{"formula": "VFeRh14 intermetallic", "sg": "#123", "case": "neutral Rh-site vacancy (site 1 of 5), supercell size: 32 atoms", "xc": "PBEsol", "average DOS within approximately ±0.4 eV of the Fermi level [states/eV per atom]": 1.222, "spin polarization near EF [%]": 5.97, "total spin moment per cell [μB]": 6.48, "maximum local spin moment [μB]": 2.874}
{"formula": "Pd12Sn3Bi intermetallic", "sg": "#123", "case": "neutral Bi on the Sn site (site 1 of 2), 32-atom supercell, referenced to the pure elements", "xc": "rev-vdW-DF2", "remark": "doubtful: it includes the strain energy of another functional's geometry", "formation energy [eV]": 1.3}
{"formula": "tantalum niobium molybdenum boride Ta2NbMoB4", "sg": "#38", "case": "neutral interstitial H, 24-atom supercell, referenced to the pure elements", "xc": "BEEF-vdW", "remark": "doubtful: it includes the strain energy of another functional's geometry", "formation energy [eV]": 1.1}
{"formula": "Ru3OsP2O10", "sg": "#12", "xc": "PBEsol", "formation energy [eV/atom]": -1.2}
{"formula": "V6IrNi intermetallic", "sg": "#200", "case": "Au on the Ir site, 1 out of 4", "xc": "r2SCAN+rVV10", "ΔE_sub [eV]": 2.0}
{"formula": "(010)-oriented beta-YF3-type ytterbium trifluoride surface", "case": "d_slab = 6.8 Å", "xc": "PBEsol", "electron work function [eV]": 8.2}
{"formula": "strontium copper arsenide SrCu2As2", "sg": "#129", "case": "(100) surface plane, d_slab = 4.2 Å", "xc": "HSE06", "remark": "doubtful: it includes the strain energy of another functional's geometry", "surface energy per unit area [J m⁻²]": 0.7}
{"formula": "lanthanum nickel silicide LaNi2Si2", "sg": "#129", "case": "neutral La-site vacancy, 30-atom supercell, referenced to the pure elements", "xc": "MACE-MPA-0 (machine-learned potential)", "formation energy [eV]": 4.4}
{"formula": "cadmium mercury zinc selenide CdHg2Zn2Se5", "sg": "#44", "case": "(100) surface plane, d_slab = 4.2 Å", "xc": "HISS", "calculated VBM–CBM gap [eV]": 2.5}
{"formula": "Ba2Ag3In6 intermetallic", "sg": "#157", "xc": "r2SCAN+SOC", "average DOS within approximately ±0.4 eV of the Fermi level [states/eV per atom]": 0.471}
{"formula": "Sc3RhGa2 intermetallic", "sg": "#123", "case": "(110) surface plane, d_slab = 4.6 Å", "xc": "HSE06", "electron work function [eV]": 3.9}
{"formula": "Ir5Rh3 intermetallic", "sg": "#65", "case": "neutral Ir-site vacancy (site 3 of 3), 32-atom supercell, Ir-rich conditions", "xc": "r²SCAN", "formation energy [eV]": 1.6}
{"formula": "CoB (cobalt monoboride)", "sg": "#62", "case": "(110) surface plane, d_slab = 5.2 Å", "xc": "PBEsol", "average nearest-neighbour interatomic distance [Å]": 1.892, "distance between the top and bottom atomic planes of the slab [Å]": 4.449, "shortest interatomic distance [Å]": 1.782}
{"formula": "calcium zinc aluminum silicide CaZn2AlSi", "case": "(100)-oriented film, ~12 Å slab cut parallel to {100} of the tetragonal parent structure, with Sr occupying the outermost Ca sites", "xc": "HSEsol+SOC", "calculated VBM–CBM gap [eV]": 0.0}
{"formula": "Pd3Ag", "sg": "Pm-3m", "case": "(111) surface, 9.0 Å film", "xc": "HSE06", "electron work function [eV]": 5.1}
{"formula": "Sr5Al5Sn intermetallic", "sg": "#187", "case": "neutral Al-site vacancy (6-fold site), 44-atom supercell, referenced to the pure elements", "xc": "r²SCAN", "formation energy [eV]": 1.6}
{"formula": "Y2C (yttrium hypocarbide)", "case": "(001)-oriented film, thickness ≈ 8 Å, Sc substituted for the outermost Y", "xc": "MS0", "calculated VBM–CBM gap [eV]": 0.0}
{"formula": "(100)-oriented Si2GeSn surface", "sg": "#10", "case": "d_slab = 20.0 Å, hydrogen termination", "xc": "LDA", "electron work function [eV]": 4.2}
{"formula": "barium copper oxide Ba2CuO3", "sg": "#71", "case": "Sn on the Cu site, 1 out of 5", "xc": "r²SCAN", "ΔE_sub [eV]": -0.1}
{"formula": "Mg2SiO4 (dimagnesium silicate)", "sg": "#36", "case": "Ga on the Mg site (6-fold site), 1 out of 12", "xc": "r²SCAN", "calculated widest band gap in the vicinity of the Fermi level [eV]": 3.503, "calculated energy separation between the highest filled and lowest empty states [eV]": 0.547, "expt.": "undoped Mg2SiO4 (forsterite, Pnma): optical gap 7.5 eV (single crystal, onset of absorption, possibly excitonic, band gap may be higher, optical transmission)"}
{"formula": "rubidium lithium tin fluoride RbLiSnF6", "sg": "#149", "case": "neutral interstitial H, supercell size: 27 atoms", "xc": "N12", "total spin moment per cell [μB]": 1, "maximum local spin moment [μB]": 0.365}
{"formula": "Sr4RuFe3O12", "sg": "P4/mmm", "case": "neutral O interstitial, 40-atom cell", "xc": "PBEsol", "remark": "doubtful: the cells may be in different spin or electronic states, so their differences needn't come from the stated change", "average DOS within approximately ±0.4 eV of the Fermi level [states/eV per atom]": 0.331, "spin polarization near EF [%]": -12.27, "total spin moment per cell [μB]": 18.8}
{"formula": "Hf8C3N3S2", "sg": "P-3m1", "case": "neutral C-on-S antisite, 48-atom cell", "xc": "mBEEF", "average DOS within approximately ±0.4 eV of the Fermi level [states/eV per atom]": 0.250}
{"formula": "Ru2ZnO6", "sg": "P42/mnm", "case": "(001) surface, 9.1 Å film", "xc": "PBEsol", "electron work function [eV]": 5.5}
{"formula": "(100)-oriented LaZnPO surface", "sg": "#129", "case": "d_slab = 12.0 Å", "xc": "PBEsol", "surface energy per unit area [J m⁻²]": 1.0}
{"formula": "Ti3Al", "sg": "Pmmn", "case": "(001) surface, 10.1 Å film", "xc": "BLYP", "electron work function [eV]": 2.5}
{"formula": "tantalum selenide Ta2Se", "case": "neutral Ta-site vacancy (13-fold site) in a sheet, 54-atom supercell, Se-rich conditions", "xc": "r²SCAN", "formation energy [eV]": -0.4}
{"formula": "YRh2PdGa4", "sg": "R-3m", "case": "(11-20) surface, 10.5 Å film", "xc": "WC", "remark": "doubtful: it includes the strain energy of another functional's geometry", "surface energy per unit area [J m⁻²]": 1.5}
{"formula": "Ti5MnIr6", "sg": "Immm", "case": "Pt substituting for Ir (13-fold site), 1 in 12", "xc": "r²SCAN", "lattice parameter a [Å]": 4.160, "cell parameter along the b axis [Å]": 6.932, "c lattice constant [Å]": 12.32, "mean dopant–neighbour distance over the 13 closest atoms [Å]": 2.814, "lattice volume change on a per-atom basis [%]": 0.320}
{"formula": "Ti3Fe4Ga intermetallic", "sg": "#123", "case": "(110) surface plane, d_slab = 10.3 Å", "xc": "PBEsol", "average nearest-neighbour interatomic distance [Å]": 2.446, "distance between the top and bottom atomic planes of the slab [Å]": 8.870, "shortest interatomic distance [Å]": 2.401}
{"formula": "tin germanide SnGe2", "sg": "#119", "case": "Al on the Ge site (next to 4 Sn), 1 out of 20", "xc": "PBEsol", "average DOS within approximately ±0.4 eV of the Fermi level [states/eV per atom]": 0.159}
{"formula": "KAuS3", "sg": "C2/c", "xc": "PBEsol", "calculated direct gap Eg,dir [eV]": 1.826}